DFT results

Cs2SeI4 (I4/mmm, No. 139) | DFT (PBEsol) | static permittivity 7.3
CdScAsSe (R3m, No. 160) | mBEEF | calculated band gap 2.24 eV
Mg3Pd6Ag2Au (C2/m, No. 12), -0.8% biaxial strain in the (001) plane | DFT (PBEsol) | lowest optical phonon at the zone centre (negative if imaginary) 56.35 cm⁻¹
V4FeW3 (Im-3m, No. 229), +3.6% shear strain between [110] and [001] | TASK | calculated band gap 0.00 eV